## ordered Hf0.75Zr0.25O2 (space group I-42m)
r²SCAN shifted to the HSE06 gap results
onset of direct absorption at 1 per μm: 6.24 eV
computed onset above band gap: 0.08 eV
onset of direct absorption at 10 per μm: 6.40 eV
direct absorption at 589 nm: 0.00 per μm
efficiency of an ideal solar cell 0.5 μm thick by direct absorption: 0.0 %

## AlRbAs2O7 (space group P-1)
r²SCAN shifted to the HSE06 gap results
onset of direct absorption at 1 per μm: 5.98 eV
computed onset above band gap: 0.54 eV
onset of direct absorption at 10 per μm: 6.64 eV
direct absorption at 589 nm: 0.00 per μm
efficiency of an ideal solar cell 0.5 μm thick by direct absorption: 0.0 %